First-principles data

MgCu2-type SrAl₂ [Fd3̄m] by vdW-DF-cx -> enthalpy of formation -0.4 eV/atom
B₃N₂P [Imm2] by r2SCAN (remark: doubtful: it includes the strain energy of another functional's geometry) -> enthalpy of formation -0.6 eV/atom